Si(100)-(2×1):H,OH (one OH and one H per dimer, every OH on the same side of the row) after substituting Cl for 2.5 OH per nm², surface area of 1.18 nm² per cell
functional: r²SCAN+rVV10
remark: from a provisional projection
mean ICOHP of the intact back bonds to Si before the modification (surface Si bonded to 1 Cl of the added atoms): -5.39 eV
mean ICOHP of the intact back bonds to Si after the modification (surface Si bonded to 1 Cl of the added atoms): -5.33 eV